We ran r2SCAN on a nitrogen atom occupying an oxygen lattice site (next to 3 Mg and 1 Zn) in MgZnO2 in Pmc21 (1 out of 16) and found that its substitutional energy is 5.7 eV.

When Ta substituting for Sc (next to 8 Ag) in Sc5RhAg4 in P4/mmm (1 in 20) is calculated with MACE-MPA-0 (machine-learned potential), the substitutional energy is 2.1 eV.

When a hafnium atom occupying a niobium lattice site in Nb2IrRh in P4/mmm (1 out of 16) is calculated with PBEsol, the substitutional energy is -0.5 eV.

We ran r2SCAN on a tellurium atom occupying an antimony lattice site in BaMg2SbBi in P3m1 (1 out of 9) and found that its substitutional energy is -0.1 eV.

We ran HSE06 on a zinc atom occupying an aluminum lattice site (12-fold site) in Y2PdCuAl4 in Amm2 (1 out of 16) and found that its substitutional energy is 0.4 eV.

When a bismuth atom occupying an antimony lattice site (3-fold site) in BaSb3 in C2/m (1 out of 24) is calculated with PBEsol, the substitutional energy is 0.1 eV.

When a palladium atom occupying an iridium lattice site in YIrAl4Si2 in P4/mmm (1 out of 4) is calculated with SevenNet-l3i5 (machine-learned potential), the substitutional energy is 0.8 eV.

We ran PET-OMat-S (machine-learned potential) on Ni substituting for Nb (6-fold site) in Nb3Si2 in P4/mbm (1 in 18) and found that its substitutional energy is 1.5 eV.

We ran HSE06 on a scandium atom occupying a cadmium lattice site in stannite-type Cu2CdSiTe4 (1 out of 4) (remark: doubtful: it includes the strain energy of another functional's geometry) and found that its substitutional energy is -0.7 eV.

When a magnesium atom occupying an antimony lattice site in BiSbAs2 in R3m (1 out of 7) is calculated with PET-OMAD-S (machine-learned potential) (remark: doubtful: it includes the strain energy of another functional's geometry), the substitutional energy is -0.5 eV.

When an aluminum atom occupying a zinc lattice site (site 4 of 5) in Zn8S5Se3 in Pmm2 (1 out of 16) is calculated with r2SCAN+SOC (remark: doubtful: it includes the strain energy of another functional's geometry), the substitutional energy is 1.3 eV.

We ran MACE-MPA-0 (machine-learned potential) on a zinc atom occupying a boron lattice site in magnesium boron nitride in P4/mmm (1 out of 8) and found that its substitutional energy is 2.2 eV.

We ran MS0 on Ga substituting for Co in Mn2CoAl in F-43m (1 in 8) (remark: doubtful: it includes the strain energy of another functional's geometry) and found that its substitutional energy is 0.5 eV.

We ran r2SCAN+D3(BJ) on In substituting for Li in ferroelectric LiNbO3 in R3c (1 in 8) (remark: doubtful: it includes the strain energy of another functional's geometry) and found that its substitutional energy is 4.4 eV.

When Ba substituting for La (next to 2 Si and 4 Te) in La5SiTe4 in I4/m (1 in 20) is calculated with PBEsol, the substitutional energy is 0.3 eV.

We ran MACE-MPA-0 (machine-learned potential) on a chlorine atom occupying an iodine lattice site (site 1 of 2) in Ba4PbSeI2 in P2/m (1 out of 8) and found that its substitutional energy is -0.6 eV.